With r2SCAN+D3(BJ)-ATM, we obtain for the (100) surface of BaSrCdAs2 in Cmc21 (9.0 Å film) a calculated bandgap of 0.9 eV.
With PET-OMat-S (machine-learned potential), we obtain for ScHfIrCo in F-43m a cell volume per atom of 17 Å³ per atom.